DFT results

Formula; Space group; System; Method; Remark; Result
GaAl4P2As3; Imm2; (100)-oriented surface, 7.9 Å film; HSE12; -; E_vac − E_CBM 3.96 eV
AgCu4In; F-43m; neutral In-on-Cu antisite, 24-atom cell, from the pure elements; DFT-PBEsol; doubtful; E_f 0.29 eV
InPO4; I41/amd; Si on the In site, 1 in 8; DFT-r2SCAN; -; "lattice constant a 6.616 Å; c-axis lattice parameter 5.990 Å; average of the 8 shortest interatomic distances from the doping site 2.086 Å; volumetric strain based on volume per atom -0.714 %"
MnCo2Pd3Ni9; Cm; -; DFT-PBEsol; -; calculated band gap 0.00 eV
Zr5Si3; Fmmm; Ge on the Si site (9-fold site), 1 in 12; MS1; -; mean density of states in a window of roughly ±0.4 eV centred on EF 0.912 states/eV per atom
RbKH2I4; I422; -; r²SCAN-L; -; calculated band gap 4.03 eV
BaPt2As2; I4/mmm; (100) surface, 6.7 Å film; DFT-HSE06; doubtful: it includes the strain energy of another functional's geometry; γ_surf 0.87 J/m²
KO2Cl; Cmcm; Se on the Cl site, 1 in 8; DFT-PBEsol; doubtful: the result may have an error that comes from the set-up or the analysis; largest local spin magnetic moment μ_spin 0.167 μ_B
C11b MoGe2; -; -; DFT-HSE06; doubtful: it includes the strain energy of another functional's geometry; formation energy per atom -0.18 eV/atom
MgGa5; C2/m; -; DFT-r2SCAN; doubtful: it includes the strain energy of another functional's geometry; formation energy per atom 0.02 eV/atom
Ti4TaRu5; P4/mmm; (101)-oriented surface, 12.0 Å film; DFT-PBEsol; doubtful; mean density of states in a window of roughly ±0.2 eV centred on EF 0.629 states/eV per atom
Hf2TiV2S10; P-3m1; Fe on the vanadium site, 1 in 6; r²SCAN+rVV10; doubtful: the cells may differ in a second way, such as a distortion that only some of them made, so their differences needn't come from the stated change; "mean density of states in a window of roughly ±0.4 eV centred on EF 0.342 states/eV per atom; spin polarisation in the vicinity of the Fermi level 53.09 %"
Mg6RhAg; C2/m; Au substituting for Mg (13-fold site), 1 in 24; DFT-r2SCAN; -; "lattice constant a 6.450 Å; unit-cell edge length b 6.445 Å; c-axis lattice parameter 7.978 Å; average of the 13 shortest interatomic distances from the doping site 3.022 Å; volumetric strain based on volume per atom -1.181 %"
CaLaGaSi; Amm2; neutral He interstitial, 28-atom cell, from the pure elements; DFT-PBEsol; -; E_f 0.95 eV
reidite (ZrSiO4); -; K on the Zr site, 1 in 4; r²SCAN+rVV10; -; "net spin magnetization integrated over the cell 3 μ_B; largest local spin magnetic moment μ_spin 0.416 μ_B"
MnSnSe4; C2/m; 2D sheet, 1 layer; r²SCAN+rVV10; -; largest local spin magnetic moment μ_spin 3.392 μ_B